{"compound": "MgAgInSeS2", "space_group": "Cm, no. 8", "method": "LDA", "remark": "doubtful: it includes the strain energy of another functional's geometry", "formation energy referenced to the Cm phases of MgAgInSe3 and MgAgInS3 [meV per atom]": 11.1}